Calculated properties

formula  symmetry  case  measured  method  remark  result
LaPbSbTe  P4/mmm  -  -  r²SCAN+rVV10  -  calculated band gap 0.00 eV
CsRbSc2O4  Pm  -  -  r²SCAN  -  magnetic moment 0.00 μB per atom
nickel cobaltite  P4_122  -  NiCo2O4 (spinel, Fd-3m): density = 6.015 g/cm³ (X-ray density)  r²SCAN+U  -  density 5.90 g/cm³; energy above competing phases 36 meV/atom
MgInPb2  P4/mmm  -  -  r²SCAN  -  magnetic moment 0.00 μB per atom
KBaP  F-43m  -  -  DD-r²SCANH with spin-orbit coupling  -  excess of the least direct gap over the band gap by DD-r2SCANH 0.13 eV
BaGa2SnSe6  P1  -  BaGa2SnSe6 (trigonal, R3): density = 5.253 g/cm³ (153 K, calculated from X-ray cell)  r²SCAN  -  density 5.05 g/cm³; energy above competing phases 27 meV/atom; cohesive energy 3.61 eV/atom
LuBiI3Br3  R3  -  -  r²SCAN+D4  -  formation energy -1.25 eV per atom
cesium iodate  R3m  -  -  r²SCAN+rVV10  -  mean mass of the heavier carrier 1.10 mₑ; ratio of the heavier carrier's mean mass to the lighter one's 1.68
LiZnVS4  I-4  -  -  r²SCAN+rVV10  -  magnetic moment 0.00 μB per atom
LiInSiSe4  P2221  element: Se  -  r²SCAN, initial state alone  -  mean initial-state estimate of the Se 3d5/2 binding energy 52.96 eV; range of the initial-state estimates of Se 3d5/2 over the sites 1.57 eV
Bi2HgSnF5  P-1  -  -  r²SCAN  -  magnetic moment 0.00 μB per atom
ReB2C  C2/m  -  -  LDA  -  depth of absorption at 30.4 nm by TDDFT 37.4 nm; depth of absorption at 58.4 nm by TDDFT 6.0 nm; reflectance at 30.4 nm by TDDFT 0.70 %; reflectance at 58.4 nm by TDDFT 26.8 %
BaHgO2  R-3m  -  -  r²SCAN with independent particles and HSE06's gap, where absorption reaches 1 per μm  by direct transitions alone, 0.11 eV above the indirect gap  photon energy at which absorption reaches 1 per μm 4.09 eV
K2MoGe2  R-3  wavelength: 555, thickness: 200  -  r²SCAN  -  yellowness b* 8; chroma C* 9; share of sunlight that a flat surface absorbs 60 %; transmittance of daylight through a film 200 nm thick 0.0 %; width of the hyperbolic range of photon energy 0.45 eV; contrast of the reflectance between polarisations at 555 nm 5 points
NaGaH4  Cmcm  -  -  r²SCAN  -  formation energy -0.17 eV per atom
RhSi3SbAs2  Cm  -  -  r²SCAN+rVV10  -  formation energy -0.26 eV per atom
PtGe4S4  I-4  -  -  r²SCAN  -  formation energy -0.20 eV per atom
PtSn2  Pnnm  -  -  r²SCAN  -  density 10.16 g/cm³; cohesive energy 4.48 eV/atom; states at Fermi level 0.49 per eV per atom
NbOCl2  C2  -  -  rev-vdW-DF2  -  density 3.68 g/cm³; energy above competing phases -37 meV/atom
TlSmO2  R-3m  -  -  r²SCAN+rVV10  4f levels left out  calculated band gap 2.03 eV
VRuOsGa  F-43m  -  -  GGA-PBEsol  -  phonon-limited resistivity at 300 K 22.2 μΩ cm
Ti2FeP2  I-42d  -  -  GGA-PBE  -  volume 14.7 Å³ per atom
Rb2Te5  C2/m  -  -  r²SCAN  -  electronic permittivity 11.84
Tl2CdO2  I4/mmm  -  -  HSE  -  magnetic moment 0.00 μB per atom
copper iodide  P4/nmm  -  CuI (F-43m): formation enthalpy = -67.8 kJ/mol (298.15 K)  optB86b-vdW  -  formation energy -0.11 eV per atom
AgTiI5  I-4  -  -  r²SCAN+rVV10  -  density 4.98 g/cm³; energy above competing phases 75 meV/atom; cohesive energy 2.80 eV/atom
B2 NiGa  -  -  -  r²SCAN  -  phonon-limited resistivity at 300 K 10.4 μΩ cm
Sn3As4  R-3m  -  -  r²SCAN+rVV10  -  magnetic moment 0.00 μB per atom
CaMgAsI  P-3m1  temperature: 300, carriers: holes, doping: 19  -  r²SCAN  -  mobility of holes at 300 K by AMSET along the second-best axis 20 cm²/(V s); share of polar phonons in the pure crystal's scattering of holes at 300 K 93 %; mobility with 10¹⁹ holes per cm³ at 300 K by AMSET 25 cm²/(V s); conductivity with 10¹⁹ holes per cm³ at 300 K by AMSET 40 S/cm; holes' deformation potential 2.0 eV; electronic permittivity, as AMSET was given it 5.3
tungsten oxytribromide  C2/m  -  -  r²SCAN, of the electrons alone, at long wavelengths  -  birefringence 0.646; refractive index 2.507
Ba3SiS  Pm-3m  -  -  r²SCAN  -  formation energy -0.89 eV per atom
InTeI  Pmmn  -  -  r²SCAN  -  electronic permittivity 8.70